Calculations on the N_O defect in a-In-Ga-Zn-O with a cation ratio of In:Ga:Zn = 2:1:2 (mean of the values at the individual sites) with HSE06 (remark: a learned potential made the glass; not checked against measurements, and a related check on crystals missed) yield a transition level above valence band (+1/-1) of 1.67 eV. Calculations on a substitutional Pb impurity at the Mg site in rock-salt magnesium oxide with G₀W₀@r2SCAN + r2SCAN relaxation energies (remark: spin-orbit coupling matters here, and is left out; the host's gap may be too narrow; not converged with the cell's size; not checked against measurements) yield a transition level above valence band (+1/0) of 3.73 eV. With r2SCAN+rVV10 with HSE06 band edges, we obtain for a Mg interstitial defect in cristobalite-like germanium diselenide (#122) (remark: a lower state may be missing) a transition level above valence band (+2/0) of 1.37 eV and a transition level below conduction band (+2/0) of 1.00 eV. Calculations on an As interstitial defect in monoclinic zirconium dioxide with r2SCAN with HSE06 band edges (remark: a lower state may be missing; an unsure finite-size correction; the host's gap may be too narrow) yield a transition level above valence band (+5/+3) of 1.31 eV and a transition level below conduction band (+5/+3) of 3.90 eV.